DFT results

With r²SCAN+rVV10, we obtain for the point defect I<sub>Se</sub> in 2H-tungsten diselenide a unpaired electrons (charge +1) of 0.0, a unpaired electrons (charge 0) of 1 and a local moment on the I atom (charge 0, in its PAW sphere) of 0.05 μB.

With r²SCAN+rVV10, we obtain for In on As's site in monoclinic As2Se3 (P21/c) (on the 4e site with 3 Se neighbours at a mean 2.42 Å) (remark: a lower state may be missing) a unpaired electrons (charge -1) of 1, a unpaired electrons (charge -2) of 0.0 and a local moment on the In atom (charge -1, in its PAW sphere) of 0.24 μB.

Calculations on the point defect Sn<sub>S</sub> in rhombohedral molybdenum disulphide (3a site, CN = 3 (Mo), d<sub>avg</sub> = 2.40 Å) with r²SCAN+rVV10 (remark: the spin is unsure) yield a unpaired electrons (charge -1) of 1, a unpaired electrons (charge -2) of 0.0 and a local moment on the Sn atom (charge -1, in its PAW sphere) of 0.17 μB.

Calculations on the point defect K<sub>B</sub> in h-boron nitride (No. 194) with r²SCAN+rVV10 (remark: the spin is unsure) yield a unpaired electrons (charge 0) of 2, a unpaired electrons (charge -1) of 1 and a unpaired electrons (charge -2) of 0.0.

With r²SCAN, we obtain for the point defect Ge<sub>Zr</sub> in HZO (No. 65) a unpaired electrons (charge +1) of 1, a unpaired electrons (charge 0) of 0.0 and a unpaired electrons (charge -2) of 0.0.

With r²SCAN, we obtain for the point defect Cl<sub>i</sub> in ferroelectric lithium tantalate (remark: a lower state may be missing; the spin is unsure) a unpaired electrons (charge +5) of 0.0 and a unpaired electrons (charge -1) of 0.0.

Calculations on the point defect Re<sub>C</sub> in 4H-silicon carbide (No. 186) (2a site, CN = 4 (Si), d<sub>avg</sub> = 1.89 Å) with r²SCAN (remark: the spin is unsure) yield a unpaired electrons (charge +3) of 0.0, a unpaired electrons (charge +2) of 1, a unpaired electrons (charge +1) of 2, a unpaired electrons (charge 0) of 1, a unpaired electrons (charge -1) of 0.0 and a local moment on the Re atom (charge +2, in its PAW sphere) of 0.60 μB.

Calculations on the point defect Ge<sub>Se</sub> in gamma-indium monoselenide (3a site, CN = 3 (In), d<sub>avg</sub> = 2.65 Å) with r²SCAN+rVV10 yield a unpaired electrons (charge 0) of 0.0, a unpaired electrons (charge -1) of 1, a unpaired electrons (charge -2) of 0.0 and a local moment on the Ge atom (charge -1, in its PAW sphere) of 0.21 μB.

Calculations on N on Te's site in 2H-MoTe2 (P63/mmc) with r²SCAN+rVV10 yield a unpaired electrons (charge 0) of 1, a unpaired electrons (charge -1) of 0.0 and a local moment on the N atom (charge 0, in its PAW sphere) of 0.10 μB.

Calculations on the point defect Cl<sub>i</sub> in yttrium aluminum garnet (YAG) with r²SCAN (remark: a lower state may be missing; the guest may have taken a host atom's site) yield a unpaired electrons (charge -1) of 0.0.

With r²SCAN, we obtain for the point defect W<sub>La</sub> in A-type lanthana (remark: the spin is unsure) a unpaired electrons (charge +3) of 0.0, a unpaired electrons (charge +2) of 1, a unpaired electrons (charge 0) of 1, a unpaired electrons (charge -1) of 2, a unpaired electrons (charge -3) of 0.0 and a local moment on the W atom (charge +2, in its PAW sphere) of 0.82 μB.

Calculations on the point defect Ti<sub>Ga</sub> in gallium phosphide with r²SCAN (remark: the spin is unsure) yield a unpaired electrons (charge +1) of 0.0, a unpaired electrons (charge 0) of 1, a unpaired electrons (charge -1) of 2, a local moment on the Ti atom (charge 0, in its PAW sphere) of 0.81 μB and a local moment on the Ti atom (charge -1, in its PAW sphere) of 1.33 μB.